| compound | symmetry | case | theory | result |
|---|---|---|---|---|
| NbZrSb(100) | Pnma | 14.7 Å film | PBEsol+DMFT | largest screened d-shell local moment in the paramagnetic phase 0.520 μB; maximum short-time (τ = 0) d-shell moment 1.917 μB; quasiparticle mass enhancement factor m*/m<sub>b</sub> 1.160 |
| Fe<sub>6</sub>YSi<sub>6</sub> | P6/mmm | - | PBEsol+DMFT | largest screened d-shell local moment in the paramagnetic phase 0.918 μB; maximum short-time (τ = 0) d-shell moment 1.902 μB; quasiparticle mass enhancement factor m*/m<sub>b</sub> 2.274 |
| AuTi | - | (100)-oriented film, about 14 Å thick, with Ag for the outermost Au | PBEsol+DMFT | largest screened d-shell local moment in the paramagnetic phase 0.774 μB; maximum short-time (τ = 0) d-shell moment 1.824 μB; quasiparticle mass enhancement factor m*/m<sub>b</sub> 1.573 |
| Sn<sub>3</sub>VS<sub>8</sub> | R-3m | point defect Sn<sub>S</sub> (q = 0) (next to 2 Sn and 1 V), 24-atom cell | PBEsol+DMFT | largest screened d-shell local moment in the paramagnetic phase 2.091 μB; maximum short-time (τ = 0) d-shell moment 2.479 μB |